Calculated properties

When ZrO$_2$:(La,Mo) in the polar Pca2₁ phase, on 6.25% and 3.12% of cation sites respectively (fully relaxed, single Zr$_{29}$La$_2$MoO$_{64}$ SQS) is calculated with DFT (LDA) (remark: not checked against measurements), the tr(ε$_∞$)/3 is 5.61.
When P42/nmc-phase HfO$_2$ whose cation sites are 12.5% La and whose O sites are 3.12% vacant, the vacancies compensating the dopant (fully relaxed, single Hf$_{28}$La$_4$O$_{62}$ SQS) is calculated with r2SCAN+rVV10 (remark: not checked against measurements; the tetragonal cell is distorted, and is tetragonal only on average; nearer to cubic than to tetragonal), the tr(ε$_∞$)/3 is 4.69.
When ZrO$_2$:Sn (37.5 cat%) in the monoclinic P21/c phase (fully relaxed, single Zr$_{20}$Sn$_{12}$O$_{64}$ SQS) is calculated with DFT (LDA) (remark: not checked against measurements; the monoclinic phase is strongly distorted), the tr(ε$_∞$)/3 is 5.08.
When t-Hf$_{0.5}$Zr$_{0.5}$O$_2$ (space group P42/nmc) co-doped with 3.12% Al and 3.12% Ga on cation sites plus 1.56% compensating V_O per O site (fully relaxed, single Hf$_{15}$Zr$_{15}$AlGaO$_{63}$ SQS) is calculated with hybrid DFT (HSE06) (remark: not checked against measurements; the tetragonal cell is distorted, and is tetragonal only on average; the cell is held, and may deform if free), the tr(ε$_∞$)/3 is 4.50.
When Pca2₁ HfO$_2$ with 6.25% Pr on cation sites, compensated by vacancies on 1.56% of O sites (fully relaxed, single Hf$_{30}$Pr$_2$O$_{63}$ SQS) is calculated with r2SCAN+rVV10 (remark: not checked against measurements), the tr(ε$_∞$)/3 is 4.70.
When tetragonal (P42/nmc) HfO2 with Pb on 3.12% of the cation sites and compensating vacancies on 1.56% of the O sites (stress-free, one quasi-random Hf31PbO63 cell) is calculated with hybrid DFT (HSE06) (remark: not checked against measurements; the tetragonal cell is distorted, and is tetragonal only on average), the tr(ε$_∞$)/3 is 4.48.
When P42/nmc-phase HfO$_2$ whose cation sites are 6.25% Be and whose O sites are 3.12% vacant, the vacancies compensating the dopant (fully relaxed, single Hf$_{30}$Be$_2$O$_{62}$ SQS) is calculated with DFT (PBEsol) (remark: not checked against measurements; the tetragonal cell is distorted, and is tetragonal only on average), the tr(ε$_∞$)/3 is 4.98.
We ran DFT (PBEsol) on P42/nmc-phase ZrO$_2$ whose cation sites are 6.25% Ga and whose O sites are 1.56% vacant, the vacancies compensating the dopant (in-plane cell vectors of the polar phase's (001) plane scaled by -3% biaxial strain, own orientation of lowest energy, one special quasi-random Zr$_{30}$Ga$_2$O$_{63}$ cell) (remark: not checked against measurements) and found that its tr(ε$_∞$)/3 is 5.48.
When monoclinic (P21/c) HfO$_2$ with Sc on 3.12% of cation sites and F on 1.56% of anion sites (fully relaxed, single Hf$_{31}$ScO$_{63}$F SQS) is calculated with DFT (PBEsol) (remark: not checked against measurements), the tr(ε$_∞$)/3 is 4.91.
When Bi-doped m-HfO$_2$ (P21/c), 12.5 cat% Bi, with 3.12% compensating O vacancies (fully relaxed, single Hf$_{28}$Bi$_4$O$_{62}$ SQS) is calculated with r2SCAN+rVV10 (remark: not checked against measurements), the tr(ε$_∞$)/3 is 4.72.
When P42/nmc-phase Hf$_{0.5}$Zr$_{0.5}$O$_2$ whose cation sites are 3.12% Be and whose O sites are 1.56% vacant, the vacancies compensating the dopant (in-plane cell vectors of the polar phase's (001) plane scaled by 0% biaxial strain, own orientation of lowest energy, one special quasi-random Zr$_{16}$Hf$_{15}$BeO$_{63}$ cell) is calculated with DFT (r2SCAN) (remark: not checked against measurements; the tetragonal cell is distorted, and is tetragonal only on average), the tr(ε$_∞$)/3 is 4.79.
When tetragonal (P42/nmc) HfO2 with Al on 6.25% of the cation sites and compensating vacancies on 1.56% of the O sites (clamped to the polar phase's (111) plane at +1% biaxial strain, in its own lowest orientation, one quasi-random Hf30Al2O63 cell) is calculated with DFT (r2SCAN) (remark: not checked against measurements; the tetragonal cell is distorted, and is tetragonal only on average), the tr(ε$_∞$)/3 is 4.59.
We ran r2SCAN+rVV10 on ZrO$_2$:Ge (12.5 cat%) in the monoclinic P21/c phase (fully relaxed, single Zr$_{28}$Ge$_4$O$_{64}$ SQS) (remark: not checked against measurements; the monoclinic phase is strongly distorted) and found that its tr(ε$_∞$)/3 is 4.78.
We ran DFT (PBEsol) on Pca2₁ HfO$_2$ with 9.38% Ti on the cation sites (fully relaxed, single Hf$_{29}$Ti$_3$O$_{64}$ SQS) (remark: not checked against measurements) and found that its tr(ε$_∞$)/3 is 5.36.
We ran hybrid DFT (HSE06) on tetragonal (P42/nmc) Hf0.5Zr0.5O2 with La on 3.12% of the cation sites, Ga on 3.12% of the cation sites and compensating vacancies on 1.56% of the O sites (stress-free, one quasi-random Hf15Zr15LaGaO63 cell) (remark: not checked against measurements; the tetragonal cell is distorted, and is tetragonal only on average; the cell is held, and may deform if free) and found that its tr(ε$_∞$)/3 is 4.51.
When Hf$_{0.5}$Zr$_{0.5}$O$_2$:Ge (9.38 cat%) in the monoclinic P21/c phase (fully relaxed, single Zr$_{15}$Hf$_{14}$Ge$_3$O$_{64}$ SQS) is calculated with DFT (LDA) (remark: not checked against measurements), the tr(ε$_∞$)/3 is 5.09.